Computed values

Crystal & Symmetry & System & Functional & Result \\
\hline
In$_2$AgLiS$_4$ & No. 82 & - & DFT-PBEsol & softest optical mode frequency at q = 0 (negative if unstable) 51.71 cm⁻¹ \\
HfLiGa & P-6m2 & - & DFT-PBE & heat of formation -0.21 eV atom⁻¹ \\
NiCo$_2$Ru$_2$Si$_{10}$ & No. 160 & +2% (0001) biaxial strain & DFT-r2SCAN & cell volume per atom 13.8 Å³ per atom \\
In$_4$HgMgS$_8$ & No. 216 & +3% (110) biaxial strain & DFT-r2SCAN & cell volume per atom 23.8 Å³ per atom \\